Calculated properties

* clean iridium (111) surface, ordered monolayer of the phosphonic acid C18H39O3P (R-PO(OH)2 → RPO3* + H2, R = octadecyl), 4.49 molecules per square nanometre, with 2 in the computational cell: rev-vdW-DF2 (remark: not checked against measurements) bare-surface work function Φ_0 5.79 eV
* adsorbate-free RuO2(110), ordered monolayer of the carboxylic acid C13H26O2 (R-COOH → RCOO* + H*, R = dodecyl, H* on a surface anion), 2.55 molecules per square nanometre, with 1 in the computational cell: r2SCAN+rVV10 on rev-vdW-DF2 geometries (remark: not checked against measurements; r2SCAN+rVV10's magnetism here may be an artefact) bare-surface work function Φ_0 5.60 eV
* clean aluminum (111) surface, ordered monolayer of the alkyne C6H10 (R-C≡CH → RCC* + ½ H2, R = butyl), 4.15 molecules per square nanometre, with 2 in the computational cell: BEEF-vdW on rev-vdW-DF2 geometries (remark: not checked against measurements) bare-surface work function Φ_0 4.28 eV